- TaTi5Co2 (P-4m2, tetragonal): hybrid DFT (HSE06) (remark: without LO-TO splitting) maximum zone-center phonon frequency (no LO-TO splitting) 351 cm^-1
- CsPbInCl6 (P312, trigonal), -1.5% biaxial strain in the (0001) plane: hybrid DFT (HSE06) computed direct band gap 4.774 eV, ΔE vs. the undeformed cell 1.573 meV per atom, average in-plane stress (σxx + σyy)/2 (tensile > 0) -0.410 GPa
- ordered SiAs0.5P0.5 (Amm2, orthorhombic): DFT (r2SCAN) DOS near EF (about ±0.4 eV) 0.189 states/eV per atom
- LaFe4Al8 (I4/mmm, tetragonal), -2.25% biaxial strain in the (001) plane, other dimensions held: TM computed band-gap energy 0.0 eV
- PtCo8 (I4/mmm, tetragonal): EAM (force field) bulk modulus 180 GPa
- Ni4BSi (P4/mmm, tetragonal): hybrid DFT (HSE06) formation energy from the elements -0.3 eV per atom
- Ba2Mg6GaSi2 (Cm): DFT (PBEsol) volume 26 A^3/atom
- RaCrS2 (P4/nmm, tetragonal), +4.5% biaxial strain in the (001) plane, other dimensions held: DFT (PBEsol) DOS near EF (about ±0.2 eV) 0.217 states/eV per atom, spin polarization P close to the Fermi level 96.62 %, largest on-site spin moment 3.485 Bohr magnetons, magnetocrystalline anisotropy per atom (positive favours an easy axis over an easy plane) 0.075 meV per atom, Ku 0.456 MJ/m³, orbital magnetic moment of the most magnetic element -0.026 Bohr magnetons
- IrAgCu2Al4 (P3m1), -1.6% uniaxial strain along [0001]: MN12-L computed band-gap energy 0.0 eV
- K2Zr2O5 (C2/m, monoclinic): MACE-MPA-0 (machine-learned potential) modulus of rigidity (Hill average) 21.49 GPa, Hill Young's modulus EH 55.89 GPa, polycrystalline Poisson's ratio ν (Hill average) 0.300, vL (polycrystal) 4.806 km/s, transverse wave speed cT in a polycrystalline solid 2.567 km/s, Debye temperature from elastic constants 318.4 K
- rock-salt GaN, -0.75% biaxial strain in the (110) plane: GFN1-xTB (tight binding) ΔE vs. the undeformed cell 0.868 meV per atom, average in-plane stress (σxx + σyy)/2 (tensile > 0) -1.752 GPa
- Ca3YNP2 (Immm): DFT (r2SCAN) largest N–ligand distance in the first coordination shell 2.550 Å